| formula | system | method | remark | electronic reaction energy [eV] | reaction free energy with each gas at 1 bar (200 °C) [eV] | reaction free energy with each gas at 1 bar (300 °C) [eV] | reaction free energy with each gas at 1 bar (400 °C) [eV] |
|---|---|---|---|---|---|---|---|
| reaction Cu(acac)2(g) + 4 AlCl3(g) → Cu(s) + 4 AlCl(g) + 3 C2H2(g) + 4 CO(g) + 8 HCl(g) | acac: acetylacetonate | optB88-vdW//rev-vdW-DF2 | this method missed its lab check, putting depositions too far uphill | 26.23 | 14.84 | 12.77 | 10.70 |
| reaction Pt(MeCp)(CH3)3(g) + 26 H2O2(g) → Pt(s) + 9 CO2(g) + 34 H2O(g) | - | RPBE//rev-vdW-DF2 | this method missed its lab check, putting depositions too far uphill | -83.35 | -93.93 | -96.03 | -98.07 |
| reaction of ZrI4(g) with 3 SiH3CH3(g) to give ZrSi2(s), SiI4(g), 3 H2(g) and 3 CH4(g) | - | RPBE//rev-vdW-DF2 | this method missed its lab check, putting depositions too far uphill | -0.12 | -1.29 | -1.54 | -1.79 |
| reaction Ti(C6H6)2(g) + 2 SiH2I2(g) → TiSi2(s) + C6H6(g) + 3 C2H2(g) + 2 H2(g) + 4 I(g) | - | r2SCAN+rVV10//rev-vdW-DF2 | this method missed its lab check, putting depositions too far uphill | 12.83 | 8.33 | 7.45 | 6.57 |
| gas–solid reaction 5 TiCl4(g) + 16 SiH2Cl2(g) → Ti5Si3(s) + 13 SiCl4(g) + 16 H2(g) | - | r2SCAN+rVV10//rev-vdW-DF2 | this method missed its lab check, putting depositions too far uphill | 1.45 | -0.99 | -1.38 | -1.79 |
| reaction MoCp2Cl2(g) + SiH4(g) → Mo(s) + 2 CpH(g) + SiCl2(g) + H2(g) | - | optB88-vdW//rev-vdW-DF2 | this method missed its lab check, putting depositions too far uphill | 1.08 | -0.58 | -0.91 | -1.24 |
| reaction Ru(PhEt)(chd)(g) + 7 N2H4(g) → Ru(s) + 14 HCN(g) + 16 H2(g) | PhEt: ethylbenzene, chd: 1,3-cyclohexadiene | rev-vdW-DF2 | this method missed its lab check, putting depositions too far uphill | 16.83 | -2.54 | -5.65 | -8.81 |